W2SeTe3 in P2/m, sheet, 4 layers / rVV10 / electron band mass: 0.51 mₑ